Calculated properties

trigonal GaHgSCl in P3m1, trigonal | r2SCAN+rVV10 shifted to the HSE06 gap | static refractive index n(0): 2.44 | clamped-ion dielectric permittivity ε(∞): 5.95 | index of refraction at 589 nm: 2.79 | double refraction at long wavelengths: 0.172 | optical birefringence at 589 nm: 0.342 | threshold energy for direct absorption of 1 per micrometer: 2.26 eV
BaLaMgTaO6 in F-43m | r2SCAN shifted to the HSE06 gap | static refractive index n(0): 2.05 | clamped-ion dielectric permittivity ε(∞): 4.20 | index of refraction at 589 nm: 2.09 | Abbe no.: 37 | threshold energy for direct absorption of 1 per micrometer: 5.22 eV | calculated absorption edge offset above E$_{g}$: 0.12 eV
YMg2PaS6 in R3 | r2SCAN shifted to the HSE06 gap | static refractive index n(0): 2.38 | clamped-ion dielectric permittivity ε(∞): 5.67 | index of refraction at 589 nm: 2.52 | double refraction at long wavelengths: 0.006 | optical birefringence at 589 nm: 0.010 | Abbe no.: 12
triclinic C$_{14}$H$_{17}$NO$_{3}$ in P$\bar{1}$, triclinic | r2SCAN+rVV10 shifted to the HSE06 gap | static refractive index n(0): 1.79 | clamped-ion dielectric permittivity ε(∞): 3.19 | index of refraction at 589 nm: 1.87 | double refraction at long wavelengths: 0.463 | optical birefringence at 589 nm: 0.605 | Abbe no.: 10
monoclinic Sm$_{2}$SCl$_{4}$ in C2/c, monoclinic | r2SCAN shifted to the HSE06 gap | static refractive index n(0): 2.06 | clamped-ion dielectric permittivity ε(∞): 4.23 | index of refraction at 589 nm: 2.11 | double refraction at long wavelengths: 0.061 | optical birefringence at 589 nm: 0.071 | Abbe no.: 26
monoclinic YCs$_{4}$F$_{7}$ in C2/m, monoclinic | r2SCAN shifted to the HSE06 gap | static refractive index n(0): 1.47 | clamped-ion dielectric permittivity ε(∞): 2.15 | index of refraction at 589 nm: 1.48 | double refraction at long wavelengths: 0.012 | optical birefringence at 589 nm: 0.013 | Abbe no.: 78
triclinic Li3BiO(OH)4·2H2O in P-1 | r2SCAN shifted to the HSE06 gap+SOC | static refractive index n(0): 1.76 | clamped-ion dielectric permittivity ε(∞): 3.08 | index of refraction at 589 nm: 1.79 | double refraction at long wavelengths: 0.064 | optical birefringence at 589 nm: 0.074 | Abbe no.: 34
orthorhombic BiBaO$_{2}$I in Cmcm, orthorhombic | r2SCAN shifted to the HSE06 gap+SOC | static refractive index n(0): 2.11 | clamped-ion dielectric permittivity ε(∞): 4.45 | index of refraction at 589 nm: 2.19 | double refraction at long wavelengths: 0.125 | optical birefringence at 589 nm: 0.139 | Abbe no.: 20
triclinic Fe$_{5}$P$_{6}$TeO$_{24}$ in P1, triclinic | r2SCAN+U shifted to the HSE06 gap | static refractive index n(0): 1.95 | clamped-ion dielectric permittivity ε(∞): 3.81 | index of refraction at 589 nm: 2.15 | double refraction at long wavelengths: 0.090 | optical birefringence at 589 nm: 0.198 | threshold energy for direct absorption of 1 per micrometer: 0.99 eV
orthorhombic GaLi$_{3}$SiO$_{5}$ in Pna2$_{1}$, orthorhombic | r2SCAN shifted to the HSE06 gap | static refractive index n(0): 1.63 | clamped-ion dielectric permittivity ε(∞): 2.66 | index of refraction at 589 nm: 1.65 | double refraction at long wavelengths: 0.008 | optical birefringence at 589 nm: 0.008 | Abbe no.: 62
Sc2S3 in R-3 | r2SCAN shifted to the HSE06 gap | static refractive index n(0): 2.56 | clamped-ion dielectric permittivity ε(∞): 6.58 | index of refraction at 589 nm: 2.80 | double refraction at long wavelengths: 0.047 | optical birefringence at 589 nm: 0.045 | threshold energy for direct absorption of 1 per micrometer: 2.92 eV
Ca2VO3(AsO4) in Cm | r2SCAN shifted to the HSE06 gap | static refractive index n(0): 1.80 | clamped-ion dielectric permittivity ε(∞): 3.23 | index of refraction at 589 nm: 1.83 | double refraction at long wavelengths: 0.057 | optical birefringence at 589 nm: 0.060 | Abbe no.: 33